Computed values

Crystal & Symmetry & Case & Functional & Remark & Result \\
\hline
CuCrZrS4 & P4122, #91 & - & r2SCAN & - & net magnetization 0.00 μB per atom \\
Ba3YN3 & P21/c, #14 & - & r2SCAN+rVV10 & - & net magnetization 0.00 μB per atom \\
MnV11N6 & Cm & - & r2SCAN & - & ΔH_f -1.02 eV/atom \\
Ti2V3N5 & C2/m & double counting: following, bands: r2scan, kelvin: 600 & r2SCAN+DMFT at 600 K, paramagnetic & - & E_g (DMFT, paramagnetic) 0.0 eV \\
BaV8O20 & P2 & - & r2SCAN+U & - & cell volume per atom 15.7 A^3/atom \\
Ni5Pd3 & P4/mmm, #123 & - & the RPA on a reaction (on r2SCAN's orbitals) & - & energy released on reaction with solid S (RPA) 0.97 eV per S atom \\
InAlTe3 & Cc, #9 & - & HSE06 & - & computed band gap 1.60 eV \\
WNi3 & Pmmn, #59 & spin polarisation off & r2SCAN & - & ΔH_f -0.07 eV/atom \\
Mn3TiO6 & P31m & - & r2SCAN+U & - & energy lowering from the trial's own spin structure to the most stable one found, whether collinear or non-collinear 4.6 meV per magnetic atom; energy gain of noncollinear order at fixed geometry 5.0 meV per magnetic atom; angle between the closest noncollinear magnetic moments 149 °; noncollinear stabilization energy relative to the most stable collinear configuration 4.6 meV per magnetic atom; E(lowest coplanar or collinear) − E(noncoplanar) 0.0 meV per magnetic atom; E_FM − E_min (minimum over collinear and non-collinear orders) 43 meV per magnetic atom \\
NaFeSe2 & P1, #1 & - & r2SCAN+rVV10 & - & ΔH_f -0.71 eV/atom \\
Hf2TaC & P4/nmm, #129 & - & r2SCAN & - & ρ_calc 13.87 g/cc; E_hull (compound itself excluded from the hull) 65 meV atom⁻¹; cohesive energy of the solid 7.59 eV/atom; DOS(E_F) 0.68 per eV per atom \\
Hf2TiN4 & Pnma, #62 & - & r2SCAN & - & ΔH_f -1.76 eV/atom \\
zinc blende LiBr & - & - & derived from the RPA on a second structure type (on r2SCAN's orbitals) & - & abs(E_RPA − E_RPA(rock salt)) 3 meV atom⁻¹ \\
CrAu7Bi & Pmmn, #59 & - & r2SCAN & - & highest magnetic moment on any atom 3.81 μ_B; magnetization 0.00 T; absolute DOS spin polarization at E_F 0.00 %; min(E_non-FM) − E_FM -39 meV per magnetic atom \\
Pd2HfTaSe6 & Cm, #8 & - & r2SCAN+rVV10 & - & cell volume per atom 22.7 A^3/atom \\
V12Cu3Ga4AlN4 & P1, #1 & - & r2SCAN & - & incompressibility 220 GPa \\
Sr2Cu3FeO5 & Cmcm, #63 & - & r2SCAN+U & - & incompressibility 67 GPa \\
Li5SbSe & P63/mmc, #194 & - & r2SCAN & - & net magnetization 0.00 μB per atom \\
BaLa3Y2ScHfO12 (1 0 0) & P1, #1 & - & r2SCAN & - & E_surf 1.21 J/m2 \\
Cu2O3 & R-3c & - & r2SCAN+U & - & incompressibility 204 GPa \\
Hf3O5 & P21/c, #14 & - & r2SCAN & - & cell volume per atom 12.9 A^3/atom \\
GeSb2O7 & C2/c, #15 & - & r2SCAN+rVV10 & - & ΔH_f -1.59 eV/atom \\
K13Fe17O32 & I-4, #82 & - & r2SCAN+U & - & cell volume per atom 15.9 A^3/atom \\
LaSmSiO5 & P21/c, #14 & - & r2SCAN & 4f moments left out & net magnetization 0.00 μB per atom \\